First-principles data

With PBEsol+DMFT, we obtain for VCa<sub>2</sub>O<sub>3</sub> (space group C2/m, No. 12) a theoretical band-gap energy of 3.0 eV.
With TM, we obtain for ZrTaMo2 (space group Fm-3m) a cell volume per atom of 17 Å³ per atom.
Calculations on AlCuMg (space group Imma, No. 74) with HSE06 yield a ΔH<sub>f</sub> of -0.2 eV atom⁻¹.
With PET-OMat-S (machine-learned potential), we obtain for Al<sub>4</sub>Ga<sub>3</sub>Ca (space group P4/mmm, No. 123) a min. optical phonon freq. at Γ (imag. as negative) of 49.07 cm^-1.
With HSE06, we obtain for KInS (space group P21/m) (+3% biaxial strain in the (001) plane, other dimensions held) a theoretical band-gap energy of 1.4 eV.
Calculations on Al<sub>3</sub>NiSc<sub>3</sub>Si<sub>2</sub> (space group P-62m, No. 189) with optB88-vdW yield a near-Fermi-level density of states (DOS, window half-width ≈ 0.2 eV) of 0.468 states/eV per atom.
Calculations on Ni<sub>2</sub>PdTiGe<sub>2</sub> (space group P4mm, No. 99) with r2SCAN yield a near-Fermi-level density of states (DOS, window half-width ≈ 0.2 eV) of 0.990 states/eV per atom.
With BEEF-vdW, we obtain for VNbFeO<sub>6</sub> (space group P1, No. 1) a cell volume per atom of 13 Å³ per atom.
With AM05, we obtain for InCdYO<sub>4</sub> (space group R3m, No. 160) (using the ScCdInO<sub>4</sub> cell parameters) a theoretical minimum vertical band gap of 1.376 eV.
Calculations on MoTa<sub>2</sub>ZrSi<sub>2</sub> (space group Cm, No. 8) with MACE-MPA-0 (machine-learned potential) yield a ΔH<sub>f</sub> of -0.5 eV atom⁻¹.
Calculations on CrMgO<sub>2</sub> (space group P4/mmm, No. 123) with MACE-MPA-0 (machine-learned potential) (remark: not the ground state) yield an elastic modulus C<sub>11</sub> of 211.3 GPa, an elastic modulus C<sub>12</sub> of 52.16 GPa, an elastic modulus C<sub>13</sub> of 123.3 GPa, an elastic modulus C<sub>33</sub> of 243.4 GPa and an elastic modulus C<sub>44</sub> of 86.17 GPa.
With LDA+SOC, we obtain for SrCaSb (space group I4/mmm) a cell volume per atom of 32 Å³ per atom.